DFT results

formula, case, theory, remark, Sn 3d core-level shift with respect to Sn_Hf in the 0 charge state [eV]
monoclinic hafnium oxide, "complex formed by a Mg-on-Hf substitution and a Sn-on-Hf substitution, charge -2, atom: Sn with 7 O at 2.05 to 2.47 Å, part of the defect", HSE06 ΔSCF on r2SCAN geometries, "such values missed their lab check, which had only other elements", -0.49